Calculated properties

Q: What does LDA give for ordered Sc₀.₇₅Al₀.₂₅N (space group No. 166) (uniaxial strain ∥ [112̄0]: -0.5%)?
A: The volume per atom is 10 Å³/atom.

Q: What does CHGNet 0.3.0+D3(BJ) (machine-learned potential) give for AlBNP (space group No. 187) (uniaxial strain ∥ [112̄0]: -2%)?
A: The E(ε) − E(0) is 0.682 meV per atom and the tension-positive uniaxial stress is -2.108 GPa.

Q: What does PBE+U give for ordered MnHf₀.₅Ti₀.₅O₃ (space group No. 146)?
A: The highest spin moment of any atom is 4.620 μ_B.

Task: estimate the PET-OMat-S (machine-learned potential) result for ordered WS₁.₂₅Se₀.₇₅ (space group No. 6) (Pm chemical order, 25% hetero-pairs) (remark: doubtful: it includes the strain energy of another functional's geometry).
Answer: ΔHf -0.7 eV per atom